| compound | space group | system | functional | remark | result |
|---|---|---|---|---|---|
| the reaction Ta(N(CH3)2)2* + H* → Ta(N(CH3)2)* + HN(CH3)2* on N-terminated ε-TaN(10-11) | - | - | optB88-vdW//rev-vdW-DF2 | the same calculation in rev-vdW-DF2 missed its lab check; the saddle is only one stage's, and another may be higher; DFT didn't follow the whole path | E_act vs. separately adsorbed reactants 2.07 eV |
| alpha-quartz SiO2 | P3221 | C on O's site next to interstitial H, net spin 1 μB at charge 0 and 0 μB at charge -1 | DD-r2SCAN | - | acceptor ionization energy (0/−1) 7.07 eV; E_c − ε(0/−1) 3.51 eV |
| gas-phase dissociative ionization e⁻ + InH(OMe) → InH + OCH3⁺ (rearranged) + 2 e⁻ | - | - | CCSD(T)//ωB97X-D3(BJ) | not checked against measurements | reaction threshold energy from thermochemistry at 0 K 8.96 eV |
| pristine Rh(111) | - | surface Rh atom (bonded to 9 Rh, and to N and Si of the adsorbate; 0.1 Å above the adsorbate-free surface's top heavy atom) beside reacted SiMe3(NHSiMe3) (split into C4H13NSi2 (on Rh) and 2 × CH3 (on Rh)), coverage 1.01 per nm² | PBEsol ΔSCF on r2SCAN+rVV10 geometries | its lab check passed, but had no case like this; other products may be lower | binding energy E_b of the rhodium 3d5/2 level with respect to the Fermi energy after calibration to one experimental line 307.09 eV; XPS chemical shift of Rh 3d5/2 from the substrate component -0.13 eV |
| benzotriazole adsorbed on bare Si(100), with buckled dimers (p(2×2)) | - | coverage 0.85 per nm², intact | RPBE-D3//r2SCAN+rVV10 | the same calculation in r2SCAN+rVV10 missed its lab check | binding energy to the surface (negative if bound) -1.47 eV |
| CH2NH2(ads) → CH2NH(ads) + H(ads) on HfN(100) with mixed Hf/N termination | - | - | RPBE//rev-vdW-DF2 | the program warned about an electronic state; the barrier may be too low, as DFT didn't follow the whole path | activation barrier relative to the adsorbed reactant 1.26 eV |
| atomic Cl adsorbed on amorphous HfO2 with 6.7 OH per nm² | - | coverage 0.84 per nm² | HSE06-D3//r2SCAN+rVV10 | not checked against measurements; one small patch, and a learned potential made the glass | binding energy to the surface (negative if bound) -1.41 eV; adsorption energy relative to ½ Cl2 -0.09 eV |
| In-Zn-O in the amorphous phase (In:Zn at. ratio 5:1) | - | In atom (bonded to 5 O; 3.94 Å from the defect) at interstitial H (charge +1; as a hydroxyl; nearest metals In at 2.4 Å, In at 2.5 Å, In at 2.6 Å, In at 2.8 Å and In at 3.3 Å) | r²SCAN | not checked against measurements; a learned potential made the glass; without the cell's charged background, about 0.2 eV higher per unit of positive charge; with the core hole its sign may differ | In 1s binding energy shift in the initial-state approximation, relative to the In mean in the pristine film 0.21 eV; In 1s binding energy shift in the initial-state approximation, relative to the same atom without the defect 0.10 eV |
| InGaZnO4 in a low-density amorphous state at 4.75 g/cm³ | - | Zn atom (neighbours O at 1.90, 1.98, 1.99 and 2.16 Å; nearest metal Ga at 2.83 Å), defect-free, quenched sample 1 | r2SCAN ΔSCF | not checked against measurements; a learned potential made the glass | zinc 2p core-level binding energy minus its mean value in the film without defects -0.17 eV |
| Ru(0001), with a full layer of H in fcc hollows | - | surface Ru atom (bonded to 2 H and 9 Ru; level with the adsorbate-free surface's top heavy atom) beside reacted Sn(NMe2)4 (split into C6H18N3Sn (on Ru) and C2H7N (with H from the slab, with no bond to the surface)), coverage 0.99 per nm² | r2SCAN on r2SCAN+rVV10 geometries | other products may be lower | Bader effective charge of ruthenium in the ground state 0.12 e; final-state Bader charge of Ru, including the core-hole charge -0.19 e |
| reaction Mo(C2H4)Cp2Cl* → MoCp2Cl* + C2H4* on Mo(110) | - | - | optB88-vdW//rev-vdW-DF2 | the same calculation in rev-vdW-DF2 missed its lab check | activation barrier relative to the adsorbed reactant 0.45 eV |
| free-standing (110) film of 7 cation layers cut from zinc blende (F-43m) AlN | - | indexed on a 4.4 × 4.4 × 4.4 Å cell, bare | r2SCAN+rVV10 | not checked against measurements | γ_surf (mean of both faces) 2.75 J m-2; total energy with respect to the bulk wurtzite structure (space group P63mc) 707.0 meV per cation; energy of the crystal that it was cut from relative to the bulk wurtzite (P63mc) phase 47.6 meV per cation; abs(E_vac(top face) − E_vac(bottom face)) 0.00 eV |